Within scalar-relativistic PBE0, the potassium–technetium neutral-atom pair in isolation (zero of energy at infinitely separated atoms, lowest electronic state obtained) (remark: not checked against measurements) is found to have a pair interaction energy at an interatomic distance of 1.2 Å of 50.25 eV, a pair interaction energy at an interatomic distance of 1.3 Å of 33.54 eV, a pair interaction energy at an interatomic distance of 1.4 Å of 22.14 eV, a pair interaction energy at an interatomic distance of 1.5 Å of 14.41 eV, a pair interaction energy at an interatomic distance of 1.6 Å of 9.226 eV and a pair interaction energy at an interatomic distance of 1.8 Å of 3.843 eV.

Within scalar-relativistic Hartree-Fock, the chromium–germanium neutral-atom pair in isolation (zero of energy at infinitely separated atoms, lowest electronic state obtained) (remark: not checked against measurements) is found to have a pair interaction energy at an interatomic distance of 0.25 Å of 8216.9 eV, a pair interaction energy at an interatomic distance of 0.3 Å of 5338.1 eV, a pair interaction energy at an interatomic distance of 0.35 Å of 3671.5 eV, a pair interaction energy at an interatomic distance of 0.4 Å of 2563.3 eV, a pair interaction energy at an interatomic distance of 0.45 Å of 1769.4 eV and a pair interaction energy at an interatomic distance of 0.5 Å of 1253.2 eV.